{"compound": "amorphous SiO2 surface bearing 4.1 OH groups per nm²", "system": "reaction Mo(cht)(CO)3 → Mo(cht)(CO)2* + CO (Mo(cht)(CO)3 = tricarbonyl(cycloheptatriene)molybdenum) at a full inhibitor layer of acetic acid (bound by AcOH + OH* → C2H3O2* + H2O; 3.4 per nm²), 1.45 nm² supercell, gas pressure 10 Pa", "method": "transition-state theory on HSE06-D3(BJ)//r2SCAN+rVV10", "remark": "not checked against measurements; a spectator ligand has slipped on or left its metal; a structure isn't fully relaxed; from a constrained structure, not a true saddle; one patch of a glass that a learned potential made; the slab has a lower form; with estimated vibrations", "log10 of the first-order rate constant for reaction of the adsorbed species, in s⁻¹, at 250 °C": -9.1}